First-principles data

tetragonal SrCd2MnF8 in I-4, no. 82 by r2SCAN+U => magnetic polarization J 0.36 T